Calculations on a 2D sheet of alpha-tin(II) oxide (5-layer) with r²SCAN+rVV10 yield an EA of 3.93 eV. When SnO (P4/nmm) is measured, the electron affinity is 3.8 eV (printed film about 4 nm thick, UPS). Calculations on a 2D sheet of AsSbSTe2 (+1.6% in-plane biaxial strain) with LDA (remark: doubtful) yield an EA of 5.18 eV. With PBE+D3(BJ), we obtain for a sheet of Bi2SSe2 [R-3m] (2 layers) an EA of 5.06 eV. Calculations on a 2D sheet of GeAsSe [Pnna] (layer count 1) with PBE+D3(BJ) yield an EA of 3.74 eV. With MS2, we obtain for the (100) face of GaAl4P5 [I-4] (8.6 Å thick) an EA of 4.82 eV. Calculations on the (10-10) face of wurtzite aluminum monophosphide (6.7 Å thick) with r2SCAN yield an EA of 3.81 eV. With HSE06@PBE, we obtain for the (100) face of Mg2ZnO3 [C2/m] (19.2 Å thick) an EA of 2.38 eV. Calculations on a (11-20) thin film of Al2CTe (slab thickness of about 7 Å, surface indexed in the ordered cell) with LDA yield an EA of 4.05 eV.